Computed values

At the r2SCAN meta-GGA level, Au8CuPt2 (C2/m) shows an absorption cross section per unit volume of a small sphere in water from 400 to 700 nm of 21 μm²/μm³ and an absorption cross section per unit volume of a small sphere in water from 700 to 1350 nm of 4.8 μm²/μm³.
At the r2SCAN meta-GGA level, GeMgRu2 (Cmcm) shows an absorption cross section per unit volume of a small sphere in water from 400 to 700 nm of 19 μm²/μm³ and an absorption cross section per unit volume of a small sphere in water from 700 to 1350 nm of 4.2 μm²/μm³.
At the r2SCAN meta-GGA level, B2Ni7Y3 (R-3m) shows an absorption cross section per unit volume of a small sphere in water from 400 to 700 nm of 16 μm²/μm³ and an absorption cross section per unit volume of a small sphere in water from 700 to 1350 nm of 5.0 μm²/μm³.
According to r2SCAN meta-GGA, Au2ScSn (Cmcm) has an absorption cross section per unit volume of a small sphere in water from 400 to 700 nm of 13 μm²/μm³ and an absorption cross section per unit volume of a small sphere in water from 700 to 1350 nm of 4.3 μm²/μm³.
According to r2SCAN meta-GGA, As3Ni2Ti4 (Amm2) has an absorption cross section per unit volume of a small sphere in water from 400 to 700 nm of 15 μm²/μm³ and an absorption cross section per unit volume of a small sphere in water from 700 to 1350 nm of 4.8 μm²/μm³.
According to r2SCAN meta-GGA, PtScSi2 (Cmcm) has an absorption cross section per unit volume of a small sphere in water from 400 to 700 nm of 16 μm²/μm³ and an absorption cross section per unit volume of a small sphere in water from 700 to 1350 nm of 6.4 μm²/μm³.
At the r2SCAN meta-GGA level, Y6NiS5 (C2/m) shows an absorption cross section per unit volume of a small sphere in water from 400 to 700 nm of 28 μm²/μm³ and an absorption cross section per unit volume of a small sphere in water from 700 to 1350 nm of 9.0 μm²/μm³.
At the r2SCAN meta-GGA level, NbNiIn (I4mm) shows an absorption cross section per unit volume of a small sphere in water from 400 to 700 nm of 10 μm²/μm³ and an absorption cross section per unit volume of a small sphere in water from 700 to 1350 nm of 5.1 μm²/μm³.
According to r2SCAN meta-GGA, C14 GdRu2 has an absorption cross section per unit volume of a small sphere in water from 400 to 700 nm of 11 μm²/μm³ and an absorption cross section per unit volume of a small sphere in water from 700 to 1350 nm of 3.3 μm²/μm³.
According to r2SCAN meta-GGA, PtSc4Se2S (P2/m) has an absorption cross section per unit volume of a small sphere in water from 400 to 700 nm of 20 μm²/μm³ and an absorption cross section per unit volume of a small sphere in water from 700 to 1350 nm of 12 μm²/μm³.
At the r2SCAN meta-GGA level, HfNi2Zn (P6_3/mmc) shows an absorption cross section per unit volume of a small sphere in water from 400 to 700 nm of 19 μm²/μm³ and an absorption cross section per unit volume of a small sphere in water from 700 to 1350 nm of 5.6 μm²/μm³.
At the r2SCAN meta-GGA level, Ir6MgTi5 (Immm) shows an absorption cross section per unit volume of a small sphere in water from 400 to 700 nm of 8.4 μm²/μm³ and an absorption cross section per unit volume of a small sphere in water from 700 to 1350 nm of 4.1 μm²/μm³.
According to r2SCAN meta-GGA, FeGaY2 (P4/mmm) has an absorption cross section per unit volume of a small sphere in water from 400 to 700 nm of 14 μm²/μm³ and an absorption cross section per unit volume of a small sphere in water from 700 to 1350 nm of 6.9 μm²/μm³.
According to r2SCAN meta-GGA, AuCSc3 (P-6) has an absorption cross section per unit volume of a small sphere in water from 400 to 700 nm of 19 μm²/μm³ and an absorption cross section per unit volume of a small sphere in water from 700 to 1350 nm of 6.1 μm²/μm³.
According to r2SCAN meta-GGA, In3Mg3Rh (P6_3/mmc) has an absorption cross section per unit volume of a small sphere in water from 400 to 700 nm of 13 μm²/μm³ and an absorption cross section per unit volume of a small sphere in water from 700 to 1350 nm of 3.7 μm²/μm³.
At the r2SCAN meta-GGA level, GaRu4Sc3 (P4/mmm) shows an absorption cross section per unit volume of a small sphere in water from 400 to 700 nm of 15 μm²/μm³ and an absorption cross section per unit volume of a small sphere in water from 700 to 1350 nm of 8.2 μm²/μm³.